Simulation summary

tetragonal BaYAu2 in P4/mmm was studied in LAK, where its Fermi-surface average of vF equals 4.555 10⁵ m/s.
Within GW (G₀W₀@HSE06), SiGe in P63mc is found to have a calculated energy band gap of 1.3 eV. In experiments on Si0.5Ge0.5 (alloy, amorphous), the optical gap is 1.43 eV (film, hydrogenated a-Si,Ge:H, about 50 at.% Ge, magnetron sputtered, Tauc plot).